{"compound": "Cu2Mg5Ba", "space_group": "Immm", "system": "(103)-oriented surface", "method": "RPBE", "RPBE adsorption energy of H [eV]": -0.271, "energy of adsorption of CO (GGA-RPBE) [eV]": -0.62, "RPBE adsorption energy of H relative to that of CO [eV]": 0.35}
{"compound": "Mg7Ag2", "space_group": "P-3m1", "system": "(11-20) surface", "method": "RPBE", "RPBE adsorption energy of H [eV]": -0.02}
{"compound": "CdAg2GeTe3Se", "space_group": "Cm", "system": "(010)-oriented surface", "method": "RPBE", "remark": "relaxed again to a volume 10% larger than its try's", "RPBE adsorption energy of H [eV]": 0.50}
{"compound": "HfTeSe", "space_group": "P3m1", "system": "(0001)-oriented surface", "method": "RPBE", "RPBE adsorption energy of H [eV]": 1.10}